HSE run on tetragonal AgTi2Zr3 in P4/mmm, (110) facet, film 8.7 angstroms in thickness finished: density of states within about 0.2 eV of the Fermi level = 1.027 states/eV per atom
BLYP run on stannite SnZnAg2S4 finished: calculated gap between filled and empty levels = 0.299 eV
r²SCAN run on rhombohedral AlAg2Ba in R-3m, (11-20) facet, film 11.4 angstroms in thickness finished: density of states within about 0.2 eV of the Fermi level = 0.724 states/eV per atom
GGA-PBEsol run on Cr3N in P312, neutral Cr vacancy, 24-atom cell finished: density of states within about 0.4 eV of the Fermi level = 0.984 states/eV per atom
rev-vdW-DF2 run on monoclinic CuBr2 in C2/m, freestanding sheet, 1L nanosheet finished: cleavage energy = 0.27 J/m²
PET-OMat-S+D3(BJ) (machine-learned potential) run on MgZn3SeTe3 in Cm, neutral Mg interstitial, 32-atom cell, from the pure elements finished: formation energy = 0.35 eV
LDA run on C14 Ni3Nb2Si, (10-10) facet, film 12.5 angstroms in thickness finished: work function = 4.40 eV
AM05 run on triclinic Al7P3As4 in P1, neutral vacant aluminum site (site 6 of 7), 28-atom host supercell, chemical potentials taken from the elemental phases (remark: doubtful: it includes the strain energy of another functional's geometry) finished: formation energy = 4.27 eV
HSE run on HfMo2O8 in P-3m1, sheet, 2 layers finished: electron affinity = 5.19 eV
GGA-PBEsol run on rhombohedral Ga2InLa4 in R-3m, (10-11) facet, film 4.5 angstroms in thickness finished: surface energy = 0.94 J/m²
r²SCAN run on hexagonal Ni2Mo in P6/mmm, (10-10) facet, film 10.5 angstroms in thickness finished: surface energy = 2.90 J/m²
r²SCAN run on Zn5Ni2La, film, in (010) orientation,, film thickness ~7 Å, plane indexed on the ordered lattice, Hg replacing the outermost Zn atoms (remark: doubtful) finished: density of states within about 0.2 eV of the Fermi level = 0.550 states/eV per atom
r2SCAN+SOC run on tetragonal SnSrLi2Se4 in I-42m, (100) facet, film 7.0 angstroms in thickness finished: ionization energy = 6.50 eV
r²SCAN run on rhombohedral ZnPd2PtSc4 in R-3m finished: lattice constant a = 4.662 Å, lattice constant c = 22.93 Å
HSE run on tetragonal WSi2C3 in I-4m2, (100) facet, film 4.7 angstroms in thickness finished: calculated smallest direct gap = 0.367 eV
r²SCAN run on cubic CuSbF6 in Fm-3m, phosphorus atom occupying an antimony lattice site, 1 in every 4 substituted finished: lattice constant a = 7.982 Å, mean distance from the doped site to its 6 nearest neighbours = 1.619 Å, change in volume per atom = -3.105 %